Calculated properties

Mo2S3Te (P-3m1)
functional: PBE+D3(BJ)
remark: doubtful: the gap is so narrow that the bands may be crossed or inverted
theoretical smallest direct gap: 1.270 eV